First-principles data

## H-terminated Si(100)-(2×1) (one H per dimer atom) vs. a-SiO2 (4.1 OH/nm²), initial uptake of tricarbonyl(trimethylenemethane)ruthenium after the inhibitor acetic acid (100 Pa; a layer with a one-molecule gap in each cell wherever it stays), partial pressure of the precursor: 10 Pa
transition-state theory on ωB97M-V//r2SCAN+rVV10 (no better than guessing on published processes) results
remark: r2SCAN+rVV10 missed its lab check on sticking probabilities; first steps on ideal surfaces, not a film's selectivity; one patch of a glass that a learned potential made; the reference surface relaxed to a lower form; the slab has a lower form; this approach missed its lab check on selectivity; uptake on H-terminated Si is rough
decadic logarithm of the rate of uptake on H-terminated Si normalised to that on SiO2 (150 °C): -3.4